When MgS in P63mc, #186 (initial structure: P63mc) is calculated with DFT (PBEsol), the energy relative to the P3m1 phase is -2.08 meV per atom.
When wurtzite ZnS in P63mc, #186 is calculated with rVV10, the energy relative to the P3m1 phase is 3.68 meV per atom.